wurtzite AlSb; DFT (PBEsol); electron effective mass m*: 0.15 m_0 [lab value: AlSb (F-43m): electron mass 0.3 m_e (optical)]
InAlP2 [P3m1]; DFT (PBEsol); S-wave velocity of the polycrystalline material: 3.159 km/s; θD^el: 370.2 K
half-Heusler TiNiGe [F-43m], at 6 GPa; GW (G0W0 from PBE); computed minimum direct band gap: 2.124 eV
D022 TiAl3; EAM (force field) (remark: doubtful: it relaxed to a cell whose proportions differ from the given one's by over 8%); cell volume per atom: 17 Å³/atom